At the r2SCAN+rVV10 level, an AuSn₂Sb(11-20) slab in R3m (film thickness 4.1 Å) shows an E_vac − E_F of 4.82 eV. According to PBEsol, a Mg₄NiCu(101) slab in P4/mcc (film thickness 8.0 Å) has an E_vac − E_F of 3.74 eV. According to PBEsol, the (11-20) surface of Ni3N in P6322 (6.8 Å film) has an E_vac − E_F of 4.68 eV. At the r2SCAN level, the (100) surface of SrMgAu5 in I-4m2 (7.1 Å film) shows an E_vac − E_F of 4.36 eV. According to r2SCAN, a Ni₃Sn₄(0001) slab in R-3m (film thickness 8.7 Å) has an E_vac − E_F of 3.97 eV. At the rVV10 level, an atomically thin sheet of Hf₂ZrTaS₈ in C2/m (2-layer-thick film) shows an E_vac − E_F of 5.39 eV. At the LDA level, a sheet of Ni2SnTe2 in P63/mmc (1 layer) shows an E_vac − E_F of 5.14 eV. According to PBEsol, N(O) (site 3 of 3) in a sheet of NpSeO₅ (doped with 10% nitrogen) (remark: doubtful) has an E_vac − E_F of 5.94 eV.